DFT results

When AlBi2O6Ru (space group P4/mmm, tetragonal) is calculated with PBE, the average DOS within approximately ±0.2 eV of the Fermi level is 0.319 states/eV per atom and the spin polarisation in the vicinity of the Fermi level is -16.48 %.
When cobalt monophosphide (space group P63/mmc, hexagonal) is calculated with LDA, the average DOS within approximately ±0.2 eV of the Fermi level is 0.520 states/eV per atom and the average band velocity magnitude at EF is 5.359 10⁵ m/s.